First-principles data

With r²SCAN+rVV10, we obtain for a free-standing ZrO2 slab (parent phase: polar orthorhombic Pca21, orientation: (111), cation layers: 5) (polar axis [001], coverage of 2 H2O per 46 Å² on each face, with 1 H⁺ per 46 Å² shifted from the positive face to the negative face) (remark: not checked against measurements) an average bond length in cation layer 1 from the positive polar surface of 2.167 Å, an average bond length in cation layer 2 from the positive polar surface of 2.150 Å, an average bond length in cation layer 3 from the positive polar surface of 2.148 Å, an average bond length in cation layer 4 from the positive polar surface of 2.147 Å and an average bond length in cation layer 5 from the positive polar surface of 2.143 Å. With r²SCAN+rVV10, we obtain for a slab model of the tetragonal Hf0.5Zr0.5O2 (101) surface (P42/nmc, free-standing, 5 cation layers) (indexed using lattice parameters 3.6, 3.6 and 5.2 Å, alternating planes of hafnium and zirconium, uptake of 1 H2O per 45 Å² cell on each face) (remark: not checked against measurements; sensitive to the arrangement of H) a mean metal–ligand bond distance ⟨d⟩ in metal layer 1 numbered from the termination with the higher vacuum level of 2.124 Å, a mean metal–ligand bond distance ⟨d⟩ in metal layer 2 numbered from the termination with the higher vacuum level of 2.149 Å, a mean metal–ligand bond distance ⟨d⟩ in metal layer 3 numbered from the termination with the higher vacuum level of 2.152 Å, a mean metal–ligand bond distance ⟨d⟩ in metal layer 4 numbered from the termination with the higher vacuum level of 2.151 Å and a mean metal–ligand bond distance ⟨d⟩ in metal layer 5 numbered from the termination with the higher vacuum level of 2.125 Å. Calculations on an unsupported 6-cation-layer HfO2 (100) slab cleaved from the monoclinic P21/c phase (each surface carrying 3 added H2O per 27 Å²) with r²SCAN+rVV10 (remark: not checked against measurements; some molecules are loosely bound and turn easily; sensitive to the arrangement of H) yield a mean metal–ligand bond distance ⟨d⟩ in metal layer 1 numbered from the termination with the higher vacuum level of 2.128 Å, a mean metal–ligand bond distance ⟨d⟩ in metal layer 2 numbered from the termination with the higher vacuum level of 2.126 Å, a mean metal–ligand bond distance ⟨d⟩ in metal layer 3 numbered from the termination with the higher vacuum level of 2.125 Å, a mean metal–ligand bond distance ⟨d⟩ in metal layer 4 numbered from the termination with the higher vacuum level of 2.125 Å, a mean metal–ligand bond distance ⟨d⟩ in metal layer 5 numbered from the termination with the higher vacuum level of 2.126 Å and a mean metal–ligand bond distance ⟨d⟩ in metal layer 6 numbered from the termination with the higher vacuum level of 2.129 Å. With r²SCAN+rVV10, we obtain for a free-standing slab model of the anatase (I41/amd) TiO2 (112) surface containing 6 cation layers (both in-plane lattice parameters strained by -2%, bare faces) (remark: not checked against measurements) an average nearest-neighbour bond length in cation plane 1 counted inwards from the surface (mean of upper and lower faces) of 1.852 Å, an average nearest-neighbour bond length in cation plane 2 counted inwards from the surface (mean of upper and lower faces) of 1.930 Å and an average nearest-neighbour bond length in cation plane 3 counted inwards from the surface (mean of upper and lower faces) of 1.935 Å. Calculations on an unsupported 6-cation-layer slab model of the rutile (P42/mnm) GeO2 (110) surface (clean surface) with r²SCAN+rVV10 (remark: not checked against measurements) yield an average nearest-neighbour bond length in cation plane 1 counted inwards from the surface (mean of upper and lower faces) of 1.871 Å, an average nearest-neighbour bond length in cation plane 2 counted inwards from the surface (mean of upper and lower faces) of 1.887 Å and an average nearest-neighbour bond length in cation plane 3 counted inwards from the surface (mean of upper and lower faces) of 1.887 Å. With r²SCAN+rVV10, we obtain for a free-standing (10-10) film of 7 cation layers cut from wurtzite (P63mc) AlN (bare) (remark: not checked against measurements) an average nearest-neighbour bond length in cation plane 1 counted inwards from the surface (mean of upper and lower faces) of 1.840 Å, an average nearest-neighbour bond length in cation plane 2 counted inwards from the surface (mean of upper and lower faces) of 1.888 Å, an average nearest-neighbour bond length in cation plane 3 counted inwards from the surface (mean of upper and lower faces) of 1.888 Å and an average nearest-neighbour bond length in cation plane 4 counted inwards from the surface (mean of upper and lower faces) of 1.888 Å.